| Compound | Case | Method | Remark | Gibbs free energy barrier at 25 °C (largest rise from the reactants or any preceding minimum) [kJ/mol] | log10 k (Eyring, per bond, k in s⁻¹, 25 °C, 1 M etchant) |
|---|---|---|---|---|---|
| the aqueous cleavage of the Sn-O bond of Sn(CH3)(OH)2-OSn(OH)2CH3 (a cluster model of a tin-oxo resist) by oxalic acid | 3 further explicit waters, etchant at 1 mol/L, a path on which the metal first binds the new group | ωB97M-V/SMD//B3LYP-D4 | this method missed its lab check; the metal has fewer neighbors than in many solids, so may react far more easily than its film; the metal may hold too few waters; ωB97M-V's barriers on metals are below measured ones; forms with a further bridge, which can be much lower, were left out | 32.2 | 7.2 |